Simulation summary

r2SCAN meta-GGA gives Mg4NbRh4Ga in Amm2 a shear modulus μ of 58 GPa and a modulus of elasticity in tension of 147 GPa.